Calculated properties

crystal & case & functional & remark & infrared intensity (per cell, field normal to the surface) [km/mol] \\
\hline
Q³ α-cristobalite SiO₂(101) surface (4.9 SiOH nm⁻²) & band of the Si-O stretch of OH bonded to Si (mixed with the motion of the slab's own bonds; bend of OH bonded to Si; the higher in wavenumber of 2 such; 8 modes per cell) at the reacting site before the step O-MoOCl3* + H → O-MoOCl2* + HCl (earlier: MoOCl4 binds at O-H and loses Cl as HCl), 1.6 nm² supercell & PBEsol & not checked against measurements & 700 \\
Si(110) slab with H atoms on the remaining surface sites & band of the wag of BH2 bonded to Ge (one mode per cell) at the reacting site after the step BH3(g) → BH2* + H* (at two bonded surface atoms (bare Ge and bare Ge)), 1.3 nm² supercell & rev-vdW-DF2 & not checked against measurements; the product may have lower forms & 2.4 \\